DFT results

HSE06 hybrid DFT predicts that ilmenite-type zinc metastannate (space group R-3) has a lattice thermal conductivity in its best direction at 300 K by the Boltzmann equation in HSE06 of 7.25 W/(m K).